Calculated properties

MoSi2, (3 3 -2) face, C11b structure, unreconstructed, vicinal to (110), second lowest-energy edge termination in PBEsol at midway chemical potentials, whose least coordinated atom is Si with 5 neighbours, stoichiometric | RPBE on rescaled PBEsol geometries (remark: not checked against measurements) | work function 4.21 eV
IrAl (space group Pm-3m), Na migration by the vacancy mechanism, on Ir's site, paired with a vacancy of Ir | r²SCAN | net Bader charge of the Na atom in the transition state 0.73 e | m_Na at the TS 0 μB | saddle-point relaxation volume 7.8 Å³ | nearest sodium-aluminum distance at the transition state 2.64 Å | nearest sodium-iridium distance at the transition state 2.85 Å
ZrHfO4 (space group Pc), W_Hf-Si_Hf pair, polar orthorhombic phase, Hf and Zr in alternate (001) planes, charge 0, spin 1, about C1 symmetry, nucleus: Zr with 7 O at 2.06 to 2.26 Å, 3.35 Å from the atom with the most spin | HSE | net spin within the atom's Voronoi cell 0.008 electrons | atomic s spin population ρ_s (PAW sphere) 0.003 electrons | d-orbital spin population in the atom's PAW sphere 0.006 electrons
diffusive transport of chlorine along the Ir(111)/TiN(111) coincidence interface (TiN terminated by Ti), matched at 16:13 surface cells, rotated by 13.9°, TiN strained by 0.8% and 0.8% | RPBE (remark: the same calculation in r2SCAN missed its lab check; an idealized interface) | Q = E_f + E_m along [-101] (E_f = 0 if no defect must form) 3.56 eV | Q = E_f + E_m along [1-21] (E_f = 0 if no defect must form) 3.56 eV | activation energy in the easiest direction minus the bulk value 0.58 eV | Q_gb,min − Q_bulk + E_seg -1.50 eV
antipolar orthorhombic (Pbca) HfO2 with Ba on 6.25% of the cation sites and W on 6.25% of the cation sites, stress-free, one quasi-random Hf28Ba2W2O64 cell | r2SCAN+rVV10 | O effective coordination number 3.2 | average length of bonds to O 2.119 Å
non-crystalline In–Ga–Zn oxide with [In]:[Ga]:[Zn] = 1:4:1, mean spectrum of 8 random O atoms, defect-free, quenched sample 8, 1 eV broadening, energy scale calibrated to ZnO's measured peak | LAK with a full core hole on r2SCAN geometries (remark: such values missed their lab check; a learned potential made the glass) | photon energy at which the O K-edge absorption cross section first reaches 0.25 Mb 532.57 eV | O K-edge XAS centroid (528–548 eV) 538.72 eV | O K-edge XANES peak energy (peak 1 of 2) 534.7 eV | O K-edge NEXAFS peak energy (2nd peak out of 2) 538.2 eV
bare hexagonal La2O3(0001) after exchange of 3.3 O/nm², each for 2 Cl, reaction O(surface) + 2 HCl(g) → 2 Cl(surface) + H2O(g), 1.20 nm² cell | r2SCAN+rVV10 (remark: not checked against measurements; a rebuilt layer, which a real surface needn't reach) | average ΔE of reaction over the coverage range from zero to the present coverage -3.05 eV | mean energy change of the reaction on going from 1.7 nm⁻² to this coverage -3.40 eV
zinc-blende ZnSe (space group F-43m), Bi on Zn's site | r²SCAN | nearest-neighbour Bi–Se distance, charge state 0 2.73 Å | Bi off-site displacement, q = 0 0.81 Å
S on As's site in free-standing monolayer arsenene (buckled honeycomb) | HSE (remark: not checked against measurements) | charge-neutral formation energy with chemical potentials from α-S and solid As 0.75 eV | zero-charge defect formation energy with arsenic (μ_As) from the monolayer itself and other species from their elemental references 0.72 eV
ZrPbO3 (space group Pbam), point defect Be_Zr, with the pure elements as reservoirs | r2SCAN with HSE06 band edges (remark: not checked against measurements) | midgap formation energy 5.01 eV | ground-state defect charge for E_F − E_V = E_g/2 -2 e
Ge-I, V_Ge-B_Ge pair, net spin 1 μB at charge -2 and 0 μB at charge -3 | DD-r2SCAN (remark: the pair isn't bound at some charges; less sure for a partly filled level; depends on the cell's size; such values missed their lab check) | E_em^vert (e⁻ capture, initial q = -2) 0.05 eV | vertical optical ionization energy, electron to the conduction band, initial charge state -3 0.16 eV | vertical emission energy for radiative hole capture at charge state -3 0.54 eV | optical ionization energy (vertical) for hole detrapping from charge -2 0.65 eV
wurtzite ZnO with Na on 4.17% of the cation sites and In on 4.17% of the cation sites, stress-free, one quasi-random Zn44Na2In2O48 cell, lowest unconstrained path found for polarization reversal in 48 formula units | GGA-PBEsol (remark: not checked against measurements) | polarization switching barrier 52.5 meV per formula unit
tausonite (TiSrO3), point defect Se_O | r²SCAN | nearest-neighbour Se–O distance, charge state +4 1.82 Å | Se off-site displacement, q = +4 1.07 Å | nearest-neighbour Se–O distance, charge state +2 1.87 Å | Se off-site displacement, q = +2 0.12 Å | nearest-neighbour Se–Ti distance, charge state 0 2.30 Å | Se off-site displacement, q = 0 0.30 Å
the aqueous cleavage of the Hf-N bond of HfF3-NHHf(OH)3 (a cluster model of the oxidised surface of a nitride of Hf) by H3PO4, 3 further explicit waters, etchant at 1 mol/L, a path on which the metal first binds the new group | r2SCAN-D4/SMD//B3LYP-D4 (remark: this method missed its lab check; the change with temperature is unreliable; the metal has fewer neighbors than in many solids, so may react far more easily than its film; the metal may hold too few waters; ωB97M-V's barriers on metals are below measured ones; forms with a further bridge, which can be much lower, were left out) | common logarithm of the transition-state theory (TST) rate per bond per second in 1 molar etchant at 80 °C 3.9 | common logarithm of the transition-state theory (TST) rate per bond per second in 1 molar etchant at 160 °C 5.6
clean 4H-SiC (11-20), surface C atom (bonded to H and 3 Si; level with the adsorbate-free surface's top heavy atom) beside reacted HCl (split into Cl (on Si) and H (on C)), coverage 0.93 per nm² | r2SCAN ΔSCF on r2SCAN+rVV10 geometries (remark: other products may be lower) | binding energy E_b of the carbon 1s level with respect to the vacuum level of the surface without adsorbates (calibrated to one measured line) 288.81 eV | C 1s CLS relative to the substrate component 1.00 eV | C 1s CLS in the initial-state approximation, relative to the substrate peak 0.74 eV | C 1s XPS shift due to final-state effects, measured from the substrate's own peak 0.26 eV
intermediate of the gas-phase ligand exchange Sc(acac)3 + BH3 → ScH(acac)2 + BH2OC(CH3)(CHC(CH3)(O)), singlet, with both the old and the new bonds; acac: acetylacetonate | ωB97M-V//ωB97X-D3(BJ) (remark: not checked against measurements) | H − H(separated reactants) at 298 K -88.9 kJ/mol
WC (space group P-6m2), Ir migration by the vacancy mechanism, on C's site, paired with a vacancy of C | optB86b-vdW on r2SCAN geometries (remark: the same calculation in r2SCAN missed its lab check) | diffusion activation energy at constant vacancy concentration 2.53 eV
intermediate species in the vapor-phase ligand exchange of WBr5 with BCl3 producing WBr4Cl and BBrCl2, doublet, with both the old and the new bonds | PW6B95-D3(BJ)//ωB97X-D3(BJ) (remark: not checked against measurements; strong spin-orbit coupling is left out) | H − H(separated reactants) at 298 K -3.4 kJ/mol
rutile SnO2, point defect Tc_Sn, charge +2, spin 1/2, about D2h symmetry, nucleus: Sn with 6 O at 2.04 to 2.14 Å, 3.21 Å from the atom with the most spin, mean of 2 alike | DD-PBE0 on HSE06 geometries (remark: the isotropic part lacks core polarization) | isotropic ¹¹⁹Sn hyperfine coupling constant A_iso -594 MHz | ¹¹⁹Sn dipolar hyperfine coupling T (A∥ = a_iso + 2T) -20.5 MHz
decomposition of surface-bound Cu(cyclo-CCHCHCHCH) to adsorbed Cu and adsorbed cyclo-CCHCHCHCH on copper (111) | rev-vdW-DF2 (remark: this method puts whole depositions too far uphill; an adsorbate's ring lies on the surface, and has nearly left its metal) | reaction energy with each species adsorbed separately 0.62 eV
non-crystalline In–Ga–Zn oxide with [In]:[Ga]:[Zn] = 2:1:2, Zn atom (bonded to 5 O; to 4 O without the defect; 3.03 Å from the defect) at an O vacancy with one H 3.5 Å away (charge -1; as H on metal; the missing O was bonded to 2 In and 1 Zn; the metals nearest to the vacant site are In at 1.6 Å, Zn at 1.7 Å, Zn at 1.8 Å, In at 3.6 Å and Zn at 4.0 Å) | LAK on r2SCAN geometries (remark: such values missed their lab check; a learned potential made the glass; metals trap two of the electrons, and in HSE06 such forms are almost never as stable as charge +1) | C_Q (e²qQ/h) of ⁶⁷Zn 13.3 MHz
SnHCl + SiH4 → SnH2 + SiH3Cl (gas-phase ligand exchange) | transition-state theory with Eckart tunneling on PW6B95-D3(BJ)//ωB97X-D3(BJ) (remark: not checked against measurements) | log10 of the high-pressure-limit rate constant (cm³ molecule⁻¹ s⁻¹) at 100 °C -22.1 | log10 of the high-pressure-limit rate constant (cm³ molecule⁻¹ s⁻¹) at 200 °C -20.2 | log10 of the high-pressure-limit rate constant (cm³ molecule⁻¹ s⁻¹) at 300 °C -18.9 | log10 of the high-pressure-limit rate constant (cm³ molecule⁻¹ s⁻¹) at 400 °C -17.9
the reaction NH3* → NH2* + H* on Al/Ni-terminated NiAl(110) precovered with 6.4 NH per nm², 0.94 nm² cell | rev-vdW-DF2 (remark: this method missed its lab check on clean surfaces' barriers) | activation barrier for the back reaction starting from separately adsorbed products 1.18 eV | E_a,app (from the gas-phase reactant) 0.36 eV | ΔE_a,app (covered − clean), with gas-phase reference states 0.10 eV
first Si-N cleavage intermediate (silicon nitride cluster model Si(NHSiH3)(NH2)2-NHSiH3, etching species H2F3⁻, aqueous), 3 further explicit waters, etchant at 1 mol/L, associative path; at this point: adduct | B3LYP-D4/C-PCM | internuclear distance of the scissile Si–N bond to the leaving group 1.736 Å | new-bond length d(Si–F) 1.736 Å | angle between the newly bound group and the leaving group at the reaction center 91 °
amorphous Si3N4 surface with 4.3 F/nm² and 4.3 NH/nm², etch step (*N)3SiF + CH3F(g) → (*N)2SiF2 + *N(CH3) (CH3F breaking the Si-N back bond), at the Si that starts bonded to F at 1.58, N at 1.73, N at 1.77 and N at 1.80 Å, whose 1.80 Å bond breaks, 1.16 nm² cell | r2SCAN+rVV10 (remark: one patch of a glass that a learned potential made; one site of one small amorphous model; the surface is metastable, as it has a lower form) | ΔE_ZPE of adsorption into the pre-reaction state 0.04 eV
hydroxylated (0001) slab of wurtzite ZnO (bridging OH: 5.6 nm⁻²), Zn atom (in C2H5OZn; bonded to O, and to 2 O of the surface) of the adsorbed product of the step O-ZnEt* + H2O2 → O-Zn(OEt)* + H2O (earlier: ZnEt2 binds at O-H and loses Et as C2H6), coverage 0.92 per nm² | r2SCAN+rVV10 (remark: the slab has an unscreened polarization field; the product may have lower forms) | interatomic distance between bonded Zn and O atoms 1.98 Å | closest Zn–O contact distance to the surface 1.81 Å | d_max(Zn–O) to the surface 1.91 Å | z − z(top heavy atom of the adsorbate-free surface) 0.9 Å
tetragonal (P42/nmc) Hf0.5Zr0.5O2 with Zn on 6.25% of the cation sites and W on 6.25% of the cation sites, stress-free, one quasi-random Hf14Zr14Zn2W2O64 cell | r2SCAN+rVV10 (remark: not checked against measurements) | minimum pseudocubic lattice parameter 5.057 Å | pseudocubic lattice parameter b_pc, with a_pc ≤ b_pc ≤ c_pc 5.058 Å | pseudocubic long-axis length 5.231 Å
Al(CH3)F* → Al(CH3)* + F* on the Al-terminated Ni2Al3(10-11) surface | harmonic transition-state theory on r2SCAN+rVV10//rev-vdW-DF2 (remark: the same calculation in rev-vdW-DF2 missed its lab check on barriers) | 200 °C forward rate constant, log10(k/s⁻¹) 7.7 | 300 °C forward rate constant, log10(k/s⁻¹) 8.7 | 400 °C forward rate constant, log10(k/s⁻¹) 9.4 | log10 of the site-normalized backward rate constant in s⁻¹ at unit coverages, 300 °C 6.1
gas-phase protolysis Ti(NH2)CpCl2 + NH3 → Ti(NH2)2CpCl + HCl | PBE0-D3(BJ)//ωB97X-D3(BJ) (remark: the same calculation in ωB97M-V missed its lab check on transition metals' reaction enthalpies) | reaction enthalpy ΔH_r (298 K) 94.8 kJ/mol
glassy ZrF4, reaction ZrBr2* + F* + HBr(g) → ZrBr3* + HF(g) at a top Zr atom (originally bonded to 6 F), 1.39 nm² cell | rev-vdW-DF2//r2SCAN+rVV10 (remark: not checked against measurements; a state may be metastable; one site of one small amorphous model) | reaction energy of ligand uptake 0.81 eV
N/m-ZrO2(001), hydroxylated, 7.5 bridging OH nm⁻², coverage 0.93 per nm² | RPBE-D3//r2SCAN+rVV10 (remark: not checked against measurements; a bond of the surface opens) | ΔE_ads (negative means binding) -1.77 eV | adsorption energy relative to ½ N2 3.28 eV
nitrided SiO2 on the polar faces of 4H-SiC, N atom (bonded to 3 Si at 1.77 to 1.82 Å; 2.9 Å from the defect's centre; 0.9 Å into the 4H-SiC from the interface at the C face (000-1) of 4H-SiC) at interstitial H (charge -1; 0.2 Å into the amorphous SiO2 from the interface at the C face (000-1) of 4H-SiC) in a stack | r2SCAN ΔSCF on HSE06 geometries (remark: atoms' shifts narrowly missed their lab check; one small model of the interface; atoms move off their sites) | N 1s core-electron binding energy (CEBE) from the 4H-SiC VBM, with one-line calibration to experiment 396.28 eV